DFT results

When the Li(Ga)-S(O) complex in β-gallium oxide in C2/m, #12 (charge 0, on the Ga site with 4 O at 1.84 to 1.87 Å and the O site with 3 Ga at 1.84 to 1.94 Å, atom: Li with 4 O at 1.81 to 2.34 Å, 1 S at 2.52 Å and 1 Ga at 2.58 Å, part of the defect) is calculated with PBEsol ΔSCF on r2SCAN geometries (remark: such values missed their lab check, which had only other elements), the Li 1s XPS chemical shift vs. Li on the Ga site (q = -2) is 0.88 eV. We ran r2SCAN ΔSCF on the Ti(Hf)-Li(i) complex in monoclinic hafnium oxide (charge +1, atom: Li with 5 O at 1.84 to 2.13 Å, 1 Ti at 2.37 Å and 2 Hf at 2.65 to 2.84 Å, part of the defect) (remark: such values missed their lab check, which had only other elements) and found that its Li 1s XPS chemical shift vs. Li on the Hf site (q = -3) is 0.98 eV, its initial-state term of ΔE_B(Li 1s) (reference: Li on the Hf site, defect charge -3) is 1.66 eV and its final-state relaxation contribution to the Li 1s BE shift (reference: Li on the Hf sublattice at charge -3) is -0.68 eV. When the Li(Ga)-S(N) complex in wurtzite gallium nitride (charge -1, atom: Li with 3 N at 1.96 to 1.97 Å and 1 S at 2.22 Å, part of the defect) is calculated with HSE06 ΔSCF on r2SCAN geometries (remark: such values missed their lab check, which had only other elements), the Li 1s XPS chemical shift vs. Li on the Ga site (q = -2) is 0.53 eV. We ran PBEsol ΔSCF on r2SCAN geometries on the Ga(Si)-Li(i) complex in low quartz (silica) (charge 0, atom: Li with 4 O at 1.91 to 2.00 Å and 1 Si at 2.61 Å, part of the defect) (remark: such values missed their lab check, which had only other elements) and found that its Li 1s core-level shift with respect to the lithium interstitial in the +1 charge state is -1.57 eV.